First-principles data

- In1 O3 Sc1 (space group R3, #146), cadmium incorporated on the indium sublattice (site 1 of 2), 1/8 substitution: DFT-PBEsol energy of substitution 3.1 eV
- ordered BiSe0.75S1.25 (space group Cm, #8): r2SCAN0 calculated band gap E_g 2.4 eV